We ran DFT-r2SCAN on MnRu6Si5 (Cmmm) and found that its number of electrons in occupied 3d states per Mn atom is 5.6, its Mn 3d-band center vs. EF (occupied states) is -3.05 eV, its number of electrons in occupied 4d states per Ru atom is 7.6, its Ru 4d-band center vs. EF (occupied states) is -3.28 eV, its number of electrons in occupied 3p states per Si atom is 2.6 and its Si 3p-band center vs. EF (occupied states) is -5.24 eV.
When La7Y5Nb4O28 (Pm) is calculated with DFT-r2SCAN, the number of electrons in occupied 4d states per Nb atom is 2.5, the barycentre of the filled part of the Nb 4d band referenced to the valence band edge Ev is -3.56 eV, the number of electrons in occupied 2p states per O atom is 4.8 and the barycentre of the filled part of the O 2p band referenced to the valence band edge Ev is -1.79 eV.
We ran DFT-r2SCAN on MnCu14In (Amm2) and found that its magnetic moment is 0.00 Bohr magnetons per atom.
When RbMnSbTe3 (P21/m) is calculated with r²SCAN+rVV10 shifted to the HSE06 gap, the refractive index extrapolated to infinite wavelength is 3.07, the optical permittivity ε_opt is 9.43, the refractive index at 589 nm is 4.25, the birefringence Δn at long wavelengths is 0.512, the Δn at 589 nm is 1.699 and the photon energy at which the direct absorption coefficient reaches 1 μm⁻¹ is 1.88 eV.
When Tl2CdCl4 (Pbam) is calculated with r²SCAN+rVV10 shifted to the HSE06 gap, the photon energy at which the direct absorption coefficient reaches 1 μm⁻¹ is 3.89 eV, the calculated absorption threshold measured from the band-gap energy is 0.17 eV, the photon energy at which the direct absorption coefficient reaches 10 μm⁻¹ is 4.66 eV, the absorption coefficient at 589 nm from direct transitions is 0.00 per μm and the theoretical maximum power conversion efficiency of a 0.5 μm thick solar cell from direct absorption is 0.1 %.
We ran r²SCAN+rVV10 on Cs2GeSe4 (C2/m) and found that its average Cs Bader charge is 0.81 e, its average Ge Bader charge is 1.02 e and its average Se Bader charge is -0.66 e.
We ran DFT-r2SCAN on Li2In2GeS6 (Cc) and found that its principal component of the electric field gradient at the germanium site is 0.71 ×10²¹ V/m², its Ge-site field-gradient asymmetry parameter is 0.15, its magnitude of the Ge quadrupole coupling constant is 3.37 MHz and its max. NQR freq. (Ge) is 0.560 MHz.
When RbAlCrF6 (Imma) is calculated with r²SCAN+U, the magnitude of the Al quadrupole coupling constant is 5.32 MHz, the max. NQR freq. (Al) is 1.60 MHz, the principal component of the electric field gradient at the chromium site is 9.13 ×10²¹ V/m², the Cr-site field-gradient asymmetry parameter is 0.16, the magnitude of the Cr quadrupole coupling constant is 33.1 MHz and the max. NQR freq. (Cr) is 16.6 MHz.
When Ag8GeS6 (Pna21) is calculated with r²SCAN shifted to the HSE06 gap, the calculated absorption threshold measured from the band-gap energy is 0.15 eV, the photon energy at which the direct absorption coefficient reaches 10 μm⁻¹ is 2.88 eV, the absorption coefficient at 589 nm from direct transitions is 4.6 per μm and the theoretical maximum power conversion efficiency of a 0.5 μm thick solar cell from direct absorption is 26.6 %.
When the 193Ir Mössbauer spectrum of Y4Ir3Ge (Pmm2) is calculated with DFT-r2SCAN, the average isomer shift relative to Ir metal is 1.80 mm/s.
We ran r²SCAN+rVV10 on Ca6Sb3As (P21/c) and found that its V/N is 33.3 Å³/atom.
We ran r²SCAN+rVV10 on Ce3Pd3Bi4 (I-43d) and found that its N(EF) is 0.86 per eV per atom.